Q: What does r2SCAN shifted to the HSE06 gap give for rhombohedral Ba2CaV2O8 [R-3m]?
A: The photon energy at which the direct absorption coefficient reaches 1 μm⁻¹ is 5.55 eV, the computed blueshift of the absorption onset from the bandgap is 0.15 eV, the photon energy at which the direct absorption coefficient reaches 10 μm⁻¹ is 5.70 eV, the α_dir(589 nm) is 0.00 per μm and the maximum theoretical PV efficiency for a 0.5-micrometer-thick absorber (direct absorption only) is 0.0 %.

Task: estimate the r2SCAN meta-GGA result for tetragonal Sr2Pd4Sn3Sb [P-4m2].
Answer: nearest-neighbour bond length d(Pd–Sn) 2.67 Å, nearest-neighbour bond length d(Pd–Sb) 2.72 Å and nearest-neighbour bond length d(Sr–Pd) 3.51 Å